## oxygen vacancy with incorporated nitrogen near the interface between amorphous SiO$_2$ and the amorphous InGaZnO$_4$ beneath it, 2.2 Å into the amorphous InGaZnO4 from interface 1
HSE06 hybrid DFT results
remark: one site in one model; a metastable level; the glass itself may hold the carrier; the passivant doesn't stay bonded at the defect; the defect moves or rebonds away from this site; a nearby site is lower; a lower state of another sort isn't counted; includes a wider rearrangement of the stack; an unsure charge correction; this method missed its lab check
E(+5/+4) − E$_V$, with E$_V$ of amorphous InGaZnO$_4$: 1.96 eV

## missing gallium atom with added H near the interface of amorphous Al$_2$O$_3$ on amorphous InGaZnO$_4$, 2.2 Å into the amorphous InGaZnO4 from interface 1
HISS results
remark: one site in one model; a metastable level in HSE06; the passivant doesn't stay bonded at the defect; includes a wider rearrangement of the stack; an unsure charge correction; the same calculation in HSE06 missed its lab check
E(+4/+3) − E$_V$, with E$_V$ of amorphous InGaZnO$_4$: 2.49 eV